According to DFT (r2SCAN), CaO (Fm3̄m) (tensile loading in the [100] direction, uniaxial stress state) (remark: past the first instability in r2SCAN) has a length of the most stretched Ca–O bond at 10% tensile strain of 2.635 angstrom, a length of the most stretched Ca–O bond at 12.5% tensile strain of 2.695 angstrom, a length of the most stretched Ca–O bond at 15% tensile strain of 2.755 angstrom, a length of the most stretched Ca–O bond at 17.5% tensile strain of 2.815 angstrom, a length of the most stretched Ca–O bond at 20% tensile strain of 2.875 angstrom and a length of the most stretched Ca–O bond at 22.5% tensile strain of 2.935 angstrom.